Computed values

formula; case; functional; remark; clamped-ion permittivity ε∞,a; high-frequency dielectric constant along b; optical dielectric constant along the c axis
perovskite CaTiO3 with 1 Zn for Ca in 8 formula units; stress-free, space group Pm, pseudocubic axes a ≤ b ≤ c; LDA; the same calculation in PBEsol on the r2SCAN+rVV10 structure missed its lab check; 6.29; 6.20; 5.87
a (111) superlattice of perovskite CaTiO3 and CaHfO3; 1 and 1 cation planes in turn, stress-free, space group P21/c, pseudocubic axes a ≤ b ≤ c; LDA; the same calculation in PBEsol on the r2SCAN+rVV10 structure missed its lab check; 5.22; 5.28; 5.28